Simulation summary

SnSe2, sheet, +2.4% uniaxial strain in its plane, at right angles to a shortest lattice vector, other dimensions held
functional: WC
ionization potential: 6.0 eV